First-principles data

- CuMoO4-III [P-1]: HSE06 (remark: not the ground state) net magnetization 0.17 μB per atom
- tetragonal Mn2BaGe2 [I4/mmm, no. 139], collinear AFM, moments changing sign from one (100) plane to the next: PBEsol+SOC net magnetization 0.00 μB per atom
- tetragonal NiBa3N2O [P4/mmm, no. 123]: LDA+U net magnetization 0.29 μB per atom
- FeNi3Si2 [P-6m2]: PBEsol net magnetization 0.17 μB per atom
- triclinic Zr2VTaSe8 [P-1, no. 2]: SCAN+rVV10 net magnetization 0.17 μB per atom
- rhombohedral AgGdS2 [R-3m, no. 166]: HSE06 net magnetization 1.75 μB per atom
- tetragonal CuIr6Fe [P4/mmm, no. 123], -3.6% axial strain in the [110] direction: r2SCAN+SOC net magnetization 0.54 μB per atom
- orthorhombic In2AgCoNi2 [Amm2, no. 38], in the Ni2AuAgIn2 lattice: PBEsol net magnetization 0.35 μB per atom
- monoclinic Mn3PtFe4 [C2/m, no. 12], in the Fe4PtPd3 lattice: r2SCAN net magnetization 2.87 μB per atom
- monoclinic InMnAgTe3 [Cm, no. 8], magnetic ordering: 120° spiral: HSE06 net magnetization 0.00 μB per atom
- orthorhombic AlMn2MoB4 [Pmmm, no. 47]: r2SCAN net magnetization 0.46 μB per atom
- monoclinic Co4Fe4SiGe3 [Cm, no. 8]: HSE12s (remark: doubtful: the cells may be in different spin or electronic states, so their differences needn't come from the stated change) net magnetization 1.48 μB per atom